Computed values

Crystal, Symmetry, System, Functional, Remark, Result
ordered Sc0.75Al0.25N, "Pm-3m, #221", -, hybrid DFT (HSE06), -, unit-cell edge length a 4.411 angstrom; density 4.216 g/cm^3; average nearest-neighbour interatomic distance 2.205 angstrom; shortest N–neighbor distance in the first coordination shell 2.205 angstrom; longest center-to-vertex distance in the N coordination polyhedron 2.205 angstrom
BaVNiSb2, "I-4m2, #119", -, r²SCAN+rVV10, -, net magnetization 0.3 μB/atom
TaNbMoP3, "R3, #146", -, PET-MAD-S 1.6 (machine-learned potential), -, elastic constant C44 155.9 GPa; ν (Hill average) 0.230; longitudinal sound speed in the polycrystalline material 6.257 km/s; polycrystalline shear wave velocity 3.706 km/s; Debye temperature from elastic wave velocities 491.9 K
ZrMo2N, "P4/nmm, #129", -, vdW-DF2, -, formation energy from the elements -0.9 eV atom⁻¹
Ba2CuO2F2, I4/mmm, -, PBEsol+DMFT, -, long-time d-shell moment in the paramagnet (maximum over sites) 0.780 μB; max. instantaneous d moment 0.910 μB
BaSrHfPtO6, Cm, -, MS0, doubtful, directional harmonic mean hole mass ⟨1/m_h*⟩⁻¹ 2.127 m0
K2HfF4Cl2, "C2/m, #12", -, DD-PBE0, -, computed E_gap 9.9 eV
K2CdThTeS3, Pm, -, hybrid DFT (HSE06), doubtful: it includes the strain energy of another functional's geometry, enthalpy of mixing ΔH_mix from the P2/m end members K2CdThTe4 and K2CdThS4 -13.62 meV atom⁻¹
YCdCu, I4mm, -, PET-OMAD-S (machine-learned potential), -, bulk modulus B_0 70 GPa
BiGaO3, "Cm, #8", -, SevenNet-0 (machine-learned potential), -, V/N 14 Å³/atom
NaLiRaSnSe4, "I-4, #82", -, DFT (r2SCAN), without LO-TO splitting, ω_max(Γ) 314 cm⁻¹
NbSn2, "I4/mcm, #140", -, DFT-PBEsol, -, mean density of states in a window of roughly ±0.2 eV centred on E_F 0.636 states/eV per atom
RbRhSe2, "R-3m, #166", -, DFT-PBEsol, -, elastic constant C13 36.45 GPa; elastic constant C33 72.70 GPa; elastic constant C44 30.50 GPa; ν (Hill average) 0.275; longitudinal sound speed in the polycrystalline material 4.031 km/s; polycrystalline shear wave velocity 2.247 km/s
Ga4Al2P3As3, "P-4m2, #115", -, DFT-PBEsol, -, V/N 21 Å³/atom
TiMoSi3C5, "P3m1, #156", -, hybrid DFT (HSE06), -, mean density of states in a window of roughly ±0.2 eV centred on E_F 0.208 states/eV per atom
NaGaSe2, "P-3m1, #164", -, BEEF-vdW, -, directional harmonic mean hole mass ⟨1/m_h*⟩⁻¹ 0.489 m0; isotropic shear modulus μ (Hill approximation) 18.54 GPa; isotropic Young's modulus in the Voigt–Reuss–Hill (VRH) scheme 48.56 GPa; elastic constant C11 81.88 GPa; elastic constant C12 37.19 GPa
Mo3Cr, "Immm, #71", -1% isotropic strain within the (001) plane, DFT (LDA), -, mean density of states in a window of roughly ±0.2 eV centred on E_F 0.671 states/eV per atom; average Fermi velocity 5.966 10⁵ m/s
NaLi2BiI6, "R3, #146", "(0001) biaxial strain, ε_∥ = +3%, ε_⊥ = 0", DFT (r2SCAN), -, lowest optical-branch frequency at the BZ center (negative for an imaginary mode) 29.32 cm⁻¹; mean high-frequency relative permittivity 4.343; isotropically averaged refractive index n(λ → ∞) 2.084; n_e − n_o -0.025
NaAuAl2Se4, "I-4, #82", -, hybrid DFT (HSE06), -, computed E_gap 2.0 eV
hexagonal MnCoGe, P63/mmc, +0.8% biaxial strain in the (10-10) plane, PET-OMat-S (machine-learned potential), -, lowest optical-branch frequency at the BZ center (negative for an imaginary mode) 101.4 cm⁻¹
Zr4W, "I4/m, #87", lattice fixed to that of Ti4W, DFT-PBEsol, -, mean density of states in a window of roughly ±0.2 eV centred on E_F 1.078 states/eV per atom
Hf2SiO, P63/mmc, +1% biaxial strain in the (0001) plane, DFT (r2SCAN), -, strain component in the direction normal to (0001) -0.965 %
CaHAs, Pnma, -, DFT (LDA), -, computed E_gap 0.3 eV
Rb2Sr2AsSb, "P4mm, #99", -, DFT-PBEsol, -, bulk modulus B_0 17 GPa
Ti2N2O, "I4/mmm, #139", -, DFT-PBEsol, -, elastic constant C33 253.5 GPa; elastic constant C44 27.98 GPa; ν (Hill average) 0.389
TiV2MoO6, "R3, #146", +1.2% isotropic strain within the (11-20) plane, DFT (r2SCAN), doubtful, maximum atom-resolved spin moment 1.729 μB; E_strained − E_unstrained 2.682 meV atom⁻¹; average of the two in-plane principal stresses (tension taken as positive) 3.420 GPa
Pt2NiIn, "P4/mmm, #123", -, DFT-PBEsol, -, V/N 15 Å³/atom
Ag3AsO4, "P-43n, #218", +1% isotropic strain within the (001) plane, SCAN, -, mean density of states in a window of roughly ±0.4 eV centred on E_F 0.267 states/eV per atom
ScPdCu, "Cmcm, #63", -, hybrid DFT (HSE06), doubtful: it includes the strain energy of another functional's geometry, formation energy from the elements -0.7 eV atom⁻¹
PbSnSSe, "P2/m, #10", +0.8% isotropic strain within the (010) plane, MACE-MPA-0 (machine-learned potential), -, E_strained − E_unstrained 0.885 meV atom⁻¹; average of the two in-plane principal stresses (tension taken as positive) 0.635 GPa
Mn3Ni2, "Immm, #71", -, DFT-PBEsol, -, bulk modulus B_0 255 GPa
CsIn2, "Imma, #74", -, DFT (r2SCAN), -, density 5.475 g/cm^3; average nearest-neighbour interatomic distance 3.301 angstrom; unit-cell edge length a 5.378 angstrom; unit cell dimension b 9.480 angstrom; length of lattice vector c 8.627 angstrom; mean distance d_avg of the 4 nearest atoms from the In site 3.127 angstrom